Simulation summary

According to r2SCAN, an O atom (bonded to 1 In and 2 Ga; 3.10 Å from the defect) at an O vacancy (charge +2; the missing O was bonded to 1 In, 1 Ga and 1 Zn; nearest metals Zn at 2.3 Å, Zn at 2.8 Å, Ga at 3.0 Å, Ga at 3.0 Å and In at 3.2 Å) in amorphous InGaZnO₄ cooled from the melt at 3 K/ps (remark: such values missed their lab check; a learned potential made the glass) has a ¹⁷O QCC (C_Q) of 5.18 MHz and a η_Q of 0.34.